First-principles data

With DFT-PBEsol, we obtain for SnNb2O6 (space group C2/c) (-1.2% uniaxial strain along [100]) a strain energy of 0.763 meV/atom and a uniaxial stress (+ tensile, − compressive) of -1.554 GPa.

With DFT (LDA), we obtain for β-beryllia (uniaxial [110] strain of +2%) a strain energy of 2.807 meV/atom and a uniaxial stress (+ tensile, − compressive) of 6.910 GPa.

Calculations on ordered In₀.₅Ga₀.₅S₀.₂₅Te₀.₇₅ (space group P3m1) (+3% biaxial strain in (0001), no Poisson relaxation) with rVV10 yield a strain energy of 13.25 meV/atom and an average in-plane normal stress (+ tensile, − compressive) of 2.067 GPa.

With DFT-r2SCAN, we obtain for Al₃PAs₂ (space group P6₃mc) (uniaxial [1-100] strain of -1%) a strain energy of 0.870 meV/atom and a uniaxial stress (+ tensile, − compressive) of -1.255 GPa.

Calculations on germanium(IV) sulfide (space group P3₁21) ((0001) plane strained biaxially by +0.75%) with optB88-vdW yield a strain energy of 0.536 meV/atom and an average in-plane normal stress (+ tensile, − compressive) of 0.484 GPa.

Calculations on Ba₂Cu₂STeSe (space group Cm) ((001) plane strained biaxially by +1%) with PET-MAD-S 1.6 (machine-learned potential) yield a strain energy of 1.029 meV/atom and an average in-plane normal stress (+ tensile, − compressive) of 0.625 GPa.

Calculations on ZrAl3-type Pd₃In (space group I4/mmm) (uniaxial [001] strain of +1%) with PET-OMat-S (machine-learned potential) yield a strain energy of 0.349 meV/atom and a uniaxial stress (+ tensile, − compressive) of 0.671 GPa.

With PBEsol+SOC, we obtain for Mg₅ZnTe₆ (space group P-31m) (uniaxial [0001] strain of +2%) a strain energy of 2.362 meV/atom and a uniaxial stress (+ tensile, − compressive) of 1.441 GPa.